First-principles data

Q: What does EAM (force field) give for Fe4Pd4Co5 (I4/m, no. 87)?
A: The shear modulus (Hill average) is 45.81 GPa, the Young's modulus (Hill average) is 125.9 GPa, the elastic constant C11 is 197.8 GPa, the elastic constant C12 is 141.7 GPa, the elastic constant C13 is 157.5 GPa and the elastic constant C33 is 199.1 GPa.

Q: What does SevenNet-0 (machine-learned potential) give for Pb6CdSnSe8 (P2/m)?
A: The shear modulus (Hill average) is 18.43 GPa, the Young's modulus (Hill average) is 48.34 GPa, the Poisson's ratio (Hill average) is 0.311, the longitudinal speed of sound in a polycrystal is 2.983 km/s, the transverse speed of sound in a polycrystal is 1.561 km/s and the elastic Debye temperature is 169.4 K.

Q: What does PET-MAD-S 1.6 (machine-learned potential) give for InGa4P2Bi3 (Imm2, no. 44)?
A: The shear modulus (Hill average) is 25.96 GPa, the Young's modulus (Hill average) is 65.76 GPa, the Poisson's ratio (Hill average) is 0.266, the longitudinal speed of sound in a polycrystal is 3.544 km/s, the transverse speed of sound in a polycrystal is 2.000 km/s and the elastic Debye temperature is 218.9 K.

Q: What does rVV10 give for SnClI (Pnma, no. 62)?
A: The shear modulus (Hill average) is 9.70 GPa, the Young's modulus (Hill average) is 24.69 GPa and the Poisson's ratio (Hill average) is 0.272.

Task: estimate the PET-OMat-S (machine-learned potential) result for SrMgLiSi2 (P42/mmc).
Answer: shear modulus (Hill average) 36.90 GPa, Young's modulus (Hill average) 87.10 GPa, elastic constant C11 81.00 GPa, elastic constant C12 26.25 GPa, elastic constant C13 24.28 GPa and elastic constant C33 97.95 GPa

Q: What does DFT (PBEsol) give for Ba2EuSb2 (P-3m1, no. 164)?
A: The shear modulus (Hill average) is 11.63 GPa, the Young's modulus (Hill average) is 30.76 GPa, the elastic constant C11 is 44.25 GPa, the elastic constant C12 is 25.06 GPa, the elastic constant C13 is 18.49 GPa and the elastic constant C33 is 46.49 GPa.

Q: What does r2SCAN+rVV10 give for MnMoS4Cl (P4/nmm, no. 129)?
A: The shear modulus (Hill average) is 13.96 GPa, the Young's modulus (Hill average) is 36.15 GPa, the largest spin moment on one atom is 3.760 μB and the Poisson's ratio (Hill average) is 0.295.

Task: estimate the PET-OMat-S (machine-learned potential) result for CoPd2IrGe8 (C2).
Answer: shear modulus (Hill average) 33.58 GPa, Young's modulus (Hill average) 91.85 GPa, Poisson's ratio (Hill average) 0.368, longitudinal speed of sound in a polycrystal 4.316 km/s, transverse speed of sound in a polycrystal 1.974 km/s and elastic Debye temperature 258.7 K

Q: What does PET-OMat-S (machine-learned potential) give for ScCrMo4 (C2/m, no. 12)?
A: The shear modulus (Hill average) is 62.69 GPa, the Young's modulus (Hill average) is 168.8 GPa, the Poisson's ratio (Hill average) is 0.346, the longitudinal speed of sound in a polycrystal is 5.617 km/s, the transverse speed of sound in a polycrystal is 2.723 km/s and the elastic Debye temperature is 363.5 K.

Q: What does PET-OMat-S (machine-learned potential) give for Sc6AlN7 (I4/mmm)?
A: The shear modulus (Hill average) is 152.2 GPa, the Young's modulus (Hill average) is 362.9 GPa, the elastic constant C11 is 406.1 GPa, the elastic constant C12 is 67.02 GPa, the elastic constant C13 is 111.2 GPa and the elastic constant C33 is 377.0 GPa.

Task: estimate the HSE06 hybrid DFT result for SrPdPO6 (P312, no. 149).
Answer: shear modulus (Hill average) 55.90 GPa, Young's modulus (Hill average) 146.0 GPa, elastic constant C11 273.8 GPa, elastic constant C12 128.5 GPa, elastic constant C13 63.29 GPa and elastic constant C33 151.2 GPa

Q: What does PET-OMAD-S (machine-learned potential) give for Cd2Zn2STe3 (R3m, no. 160)?
A: The shear modulus (Hill average) is 16.96 GPa, the Young's modulus (Hill average) is 45.29 GPa, the elastic constant C11 is 67.00 GPa, the elastic constant C12 is 32.49 GPa, the elastic constant C13 is 31.86 GPa and the elastic constant C33 is 88.45 GPa.

Q: What does DFT-LDA give for Sn2CdBr6 (P-31m)?
A: The shear modulus (Hill average) is 9.62 GPa, the Young's modulus (Hill average) is 25.86 GPa, the elastic constant C11 is 44.97 GPa, the elastic constant C12 is 20.04 GPa and the elastic constant C13 is 21.60 GPa.

Task: estimate the SevenNet-0 (machine-learned potential) result for Pd5Ni4 (Immm, no. 71).
Answer: shear modulus (Hill average) 44.45 GPa, Young's modulus (Hill average) 123.7 GPa, Poisson's ratio (Hill average) 0.391, longitudinal speed of sound in a polycrystal 4.869 km/s, transverse speed of sound in a polycrystal 2.060 km/s and elastic Debye temperature 291.1 K

Q: What does MACE-MPA-0 (machine-learned potential) give for Nb3Co3Al2 (R32, no. 155)?
A: The shear modulus (Hill average) is 38.39 GPa, the Young's modulus (Hill average) is 107.9 GPa, the elastic constant C11 is 246.2 GPa, the elastic constant C12 is 187.8 GPa, the elastic constant C13 is 140.4 GPa and the elastic constant C33 is 286.4 GPa.

Q: What does MACE-MPA-0 (machine-learned potential) give for NbCuAl (Imma)?
A: The shear modulus (Hill average) is 79.54 GPa, the Young's modulus (Hill average) is 199.7 GPa, the Poisson's ratio (Hill average) is 0.255, the longitudinal speed of sound in a polycrystal is 5.924 km/s, the transverse speed of sound in a polycrystal is 3.396 km/s and the elastic Debye temperature is 458.3 K.